DFT results

compound, method, remark, substitutional Ag energy relative to the most stable Ag site there [eV], ΔE(Ag_Ru–V_Ru) vs. the lowest-energy Ag configuration there [eV]
diffusion of Ag along the (101̄1)[12̄10] symmetric tilt GB in hcp Ru, RPBE, the same calculation in r2SCAN missed its lab check, 0.00, 1.38